Simulation summary

Task: estimate the RPBE on r2SCAN geometries result for Rh_Ru substitutional defect in amorphous Ru72B28 (sample mean, one value per site) (remark: the same calculation in r2SCAN missed its lab check; a learned potential made the glass; sites were chosen for an easy hop of the host's atom).
Answer: Q − Q_self for the vacancy hop, with Ru as the self-diffusing atom (barrier difference less binding) -0.28 eV

Task: estimate the RPBE on r2SCAN geometries result for Ag_Ru substitutional defect in amorphous Ru80P20 (sample mean, one value per site) (remark: the same calculation in r2SCAN missed its lab check; a learned potential made the glass; sites were chosen for an easy hop of the host's atom).
Answer: Q − Q_self for the vacancy hop, with Ru as the self-diffusing atom (barrier difference less binding) -0.78 eV

Task: estimate the PBEsol on r2SCAN geometries result for Au_Ru substitutional defect in amorphous Ru50Ta50 (sample mean, one value per site) (remark: the same calculation in r2SCAN missed its lab check; a learned potential made the glass; only 1 site gave a value; sites were chosen for an easy hop of the host's atom).
Answer: Q − Q_self for the vacancy hop, with Ru as the self-diffusing atom (barrier difference less binding) -0.50 eV

Task: estimate the r2SCAN result for Li on Ru's site in amorphous Ru50Ta50 (mean over sites) (remark: this method missed its lab check; a learned potential made the glass; only 1 site gave a value; sites were chosen for an easy hop of the host's atom).
Answer: Q − Q_self for the vacancy hop, with Ru as the self-diffusing atom (barrier difference less binding) -0.60 eV

Q: What does PBEsol on r2SCAN geometries give for Ir_Ru substitutional defect in amorphous Ru50Ta50 (sample mean, one value per site) (remark: the same calculation in r2SCAN missed its lab check; a learned potential made the glass; only 2 sites gave a value; sites were chosen for an easy hop of the host's atom)?
A: The Q − Q_self for the vacancy hop, with Ru as the self-diffusing atom (barrier difference less binding) is 0.16 eV.

Q: What does RPBE on r2SCAN geometries give for Ir_Ru substitutional defect in amorphous Ru50Ti50 (sample mean, one value per site) (remark: the same calculation in r2SCAN missed its lab check; a learned potential made the glass; sites were chosen for an easy hop of the host's atom)?
A: The Q − Q_self for the vacancy hop, with Ru as the self-diffusing atom (barrier difference less binding) is -0.15 eV.

Q: What does PBEsol on r2SCAN geometries give for Cu_Ru substitutional defect in amorphous Ru50Zr50 (sample mean, one value per site) (remark: the same calculation in r2SCAN missed its lab check; a learned potential made the glass; sites were chosen for an easy hop of the host's atom)?
A: The Q − Q_self for the vacancy hop, with Ru as the self-diffusing atom (barrier difference less binding) is 0.07 eV.

Task: estimate the PBEsol on r2SCAN geometries result for Rh_Ru substitutional defect in amorphous Ru70Ta30 (sample mean, one value per site) (remark: the same calculation in r2SCAN missed its lab check; a learned potential made the glass; sites were chosen for an easy hop of the host's atom).
Answer: Q − Q_self for the vacancy hop, with Ru as the self-diffusing atom (barrier difference less binding) -0.15 eV